* monoclinic ZrO2 in P21/c, Cl on O's site next to interstitial H, charge +1, spin 1/2, on the O site with 3 Zr at a mean 2.09 Å, about C1 symmetry, nucleus: Zr with 7 O at 2.05 to 2.29 Å, 3.17 Å from the atom with the most spin: PBEsol on HSE06 geometries (remark: not checked against measurements; this charge is never the stable one) ⁹¹Zr nuclear quadrupole coupling constant (NQCC) -10.3 MHz